First-principles data

## interstitial H near the interface of amorphous ZrO2 on amorphous Al2O3, 5.8 Å into the amorphous ZrO2 from interface 2, bonded to 1 O at charge +1, bonded to 2 Zr at charge -1
HISS results
remark: one site in one model; a metastable level in HSE06; the H stays a proton, with its electrons on the stack's own atoms; the same calculation in HSE06 missed its lab check
defect level (0/-1) above E$_V$ of a-ZrO$_2$: 4.00 eV